Formula	Space group	Theory	Mean electron mass [electron masses]
CdHg2Zn2Te5	R3m	DFT-r2SCAN	0.04
AuBaCaP	F-43m, cubic	DFT-PBEsol	0.13